Computed values

## In1 Mn1 Ni6 (space group P4/mmm)
DFT (PBEsol) results
density of electronic states g(E) within roughly 0.4 eV on either side of the Fermi level: 1.160 states/eV per atom
DOS spin polarization near E_F: 2.84 %
largest on-site spin moment: 3.014 μB

## BaPtAl6 (space group P4/mmm), neutral Al interstitial, 32-atom cell
MS1 results
density of electronic states g(E) within roughly 0.4 eV on either side of the Fermi level: 0.307 states/eV per atom

## Al3 Mg2 Rh1 (space group R3̄m), Ir_Rh, 25% Ir doping
r2SCAN meta-GGA results
density of electronic states g(E) within roughly 0.4 eV on either side of the Fermi level: 0.338 states/eV per atom

## Au1 Si1 Sr1 (space group P6̄m2)
PBEsol+SOC results
remark: doubtful
density of electronic states g(E) within roughly 0.4 eV on either side of the Fermi level: 0.525 states/eV per atom

## Co3 Cu5 Ru2 (space group P6̄m2)
TM results
density of electronic states g(E) within roughly 0.4 eV on either side of the Fermi level: 0.748 states/eV per atom
DOS spin polarization near E_F: -11.45 %
largest on-site spin moment: 1.469 μB

## Al2 Ni3 Sr1 (space group P6/mmm), In_Al, 1/12 substitution
r2SCAN meta-GGA results
density of electronic states g(E) within roughly 0.4 eV on either side of the Fermi level: 0.423 states/eV per atom

## SnGe7 (space group Imm2)
HISS results
density of electronic states g(E) within roughly 0.4 eV on either side of the Fermi level: 0.019 states/eV per atom

## Al1 Fe6 Sn1 (space group P4/mmm), neutral v_Sn, cell size N_atoms = 32
DFT (PBEsol) results
density of electronic states g(E) within roughly 0.4 eV on either side of the Fermi level: 0.870 states/eV per atom
DOS spin polarization near E_F: -28.24 %
net magnetic moment of the simulation cell (spin only): 50.34 μB
largest on-site spin moment: 2.461 μB